bare Mo(100) following nitrogen adsorption, 7.6 × 10¹⁴ cm⁻² N added, lateral cell area of 0.79 nm²
functional: r2SCAN+rVV10
remark: from a provisional projection; r2SCAN+rVV10's magnetism here may be an artefact
mean N-Mo ICOHP (added N bonded to 4 Mo): -3.92 eV
mean N-Mo bond order ICOBI (added N bonded to 4 Mo): 0.59